{"compound": "(10-10) CaCuBi surface", "space_group": "P6_3mc", "system": "t_film = 11.9 Å", "method": "DFT (PBEsol)", "remark": "doubtful: the cells may differ in a second way, such as a distortion that only some of them made, so their differences needn't come from the stated change", "D(E) averaged from about 0.2 eV below to about 0.2 eV above EF [states/eV per atom]": 0.183}
{"compound": "Sn3Ge2Si", "space_group": "I-4m2", "method": "HSE06 hybrid DFT", "computed minimum vertical band gap [eV]": 0.323, "reciprocal of the direction-averaged inverse hole effective mass [m_e]": 0.046}
{"compound": "CoAlCl6", "system": "Rh incorporated on the Co sublattice (Rh(Co)) in a sheet, sublattice concentration 1/4", "method": "HISS", "CBM depth below vacuum [eV]": 4.91}
{"compound": "MgZn2O3", "space_group": "Amm2", "system": "Al incorporated on the Zn sublattice (Al(Zn)) (site 3 of 4), sublattice concentration 1/8", "method": "r²SCAN+rVV10", "ΔE_sub [eV]": -2.09}
{"compound": "V2ZnN", "space_group": "P6_3/mmc", "system": "neutral N-on-Zn antisite (N(Zn)), periodic cell with 32 atoms", "method": "DFT (PBEsol)", "D(E) averaged from about 0.4 eV below to about 0.4 eV above EF [states/eV per atom]": 0.635}
{"compound": "monoclinic YNbO4", "system": "vanadium incorporated on the Nb sublattice, sublattice concentration 1/4", "method": "HSE06 hybrid DFT", "remark": "doubtful", "ΔE_sub [eV]": 1.34}
{"compound": "Sc4Au3Ge", "space_group": "R-3m", "system": "neutral Sc vacancy (V(Sc)) (14-fold site), 32-site supercell, all Δμ = 0 relative to the elemental phases", "method": "HSE06 hybrid DFT", "remark": "doubtful: it includes the strain energy of another functional's geometry", "formation energy [eV]": 1.85}
{"compound": "TaMo3", "space_group": "P4/nmm", "system": "Zr incorporated on the Ta sublattice (Zr(Ta)), sublattice concentration 1/8", "method": "DFT (PBEsol)", "D(E) averaged from about 0.4 eV below to about 0.4 eV above EF [states/eV per atom]": 0.483}
{"compound": "YMn2B2", "space_group": "I4/mmm", "method": "PBEsol+SOC", "net magnetic moment μ [μB per atom]": 0.32}
{"compound": "HfTi3Ta4Cr4", "space_group": "P2/m", "method": "r2SCAN meta-GGA", "computed VBM–CBM gap [eV]": 0.00}
{"compound": "(100) Ba4ZnO surface", "space_group": "Cmcm", "system": "t_film = 10.2 Å", "method": "MS-PBEl", "computed VBM–CBM gap [eV]": 0.00}
{"compound": "La2CoZnBi", "space_group": "P4/mmm", "system": "Au substituting for Zn, 1 in 6", "method": "r2SCAN meta-GGA", "D(E) averaged from about 0.4 eV below to about 0.4 eV above EF [states/eV per atom]": 0.376}
{"compound": "L12-ordered Fe3Pt", "system": "Sb incorporated on the Pt sublattice (Sb(Pt)), sublattice concentration 1/8", "method": "r2SCAN meta-GGA", "remark": "doubtful", "M_tot per cell [μB]": 70.21}
{"compound": "Cu3Au-type ZnPt3", "method": "DFT (PBEsol)", "bulk modulus [GPa]": 247}
{"compound": "RhPt2Zn", "space_group": "Cmmm", "system": "neutral Zn-on-Pt antisite (Zn(Pt)), 32-site supercell, all Δμ = 0 relative to the elemental phases", "method": "r2SCAN meta-GGA", "formation energy [eV]": -0.12}
{"compound": "In2Ga2PSb3", "space_group": "R-3m", "method": "PET-OMAD-S (machine-learned potential)", "lowest zone-centre optic mode frequency (negative when imaginary) [cm^-1]": 36.01}
{"compound": "AgAuTe", "space_group": "C2/m", "system": "(001) surface, 16.7 Å film", "method": "HSE06 hybrid DFT", "electron work function [eV]": 5.14}
{"compound": "(100) PdAu surface", "space_group": "Pmma", "system": "t_film = 11.7 Å", "method": "DFT (PBEsol)", "electron work function [eV]": 5.43}
{"compound": "Mg3TiTa3N8", "space_group": "R-3m", "system": "neutral Mg self-interstitial (Mg(i)), 30-site supercell, all Δμ = 0 relative to the elemental phases", "method": "vdW-DF2", "remark": "doubtful: it includes the strain energy of another functional's geometry", "formation energy [eV]": -2.27}
{"compound": "LuSn2", "space_group": "Cmcm", "system": "(001) surface, 6.4 Å film", "method": "DFT (PBEsol)", "surface energy [J m⁻²]": 1.10}
{"compound": "V4CoRu3", "space_group": "Im-3m", "method": "r²SCAN+rVV10", "computed VBM–CBM gap [eV]": 0.00}
{"compound": "SrMg2I6", "space_group": "C2/m", "system": "sheet, 2 layers", "method": "HSE06+D3", "⟨dNN⟩ [Å]": 2.959, "vertical distance between the top and bottom atoms [Å]": 10.81, "mean layer spacing [Å]": 7.185}
{"compound": "K2PbHgCl6", "space_group": "R3", "method": "HSE06 hybrid DFT", "computed largest Eg near the Fermi energy [eV]": 2.809, "computed occupied-unoccupied gap [eV]": 2.809}
{"compound": "(010) Ag5F6 surface", "space_group": "C2/m", "system": "t_film = 14.6 Å", "method": "HISS", "electron work function [eV]": 6.76}